First-principles data

F/W(110) with 14.2 F per nm² added to the bare surface, one impact of a neutral 25 eV Ar atom, incident along the normal, on a line that passes 1.68 Å from F 1.6 Å above the top and 1.37 Å from F 1.3 Å above the top, slab at 0 K
functional: r2SCAN molecular dynamics
remark: not checked against measurements; one trajectory, not a mean
kinetic energy of the reflected Ar: 5.25 eV
share of its energy that the reflected Ar keeps: 21.0 %
exit angle of the reflected Ar (from the normal): 12 degrees
scattering angle of the reflected Ar (from its incident direction): 168 degrees

reaction Si3H8* → SiH3SiH2* + SiH3* on Si-terminated IrSi(011) (axes b < a < c) precovered with 4.4 PF3 per nm², 1.57 nm² surface supercell
functional: rev-vdW-DF2
remark: this method missed its lab check on clean surfaces' barriers; further bonds break past the saddle
activation barrier from the adsorbed reactant: 1.74 eV
energy of the transition state relative to the gas-phase reactant: 1.34 eV

a single Nb adatom at an A step (with a square microfacet) of Al(111)
functional: r2SCAN+rVV10
remark: the adatom is metastable, as it's lower once it enters or rearranges the surface; functionals disagree on its spin
energy at the step's foot relative to the terrace: -1.494 eV

SiMe4 adsorbed on GaN(0001), with OH on three in four of the top Ga atoms and H2O on the rest, adsorbed without dissociation, 0.95/nm²
functional: RPBE-D3//r2SCAN+rVV10
remark: not checked against measurements; the slab has an unscreened polarization field; the surface is metastable, as it has a lower form
adsorption energy (negative if bound): -0.36 eV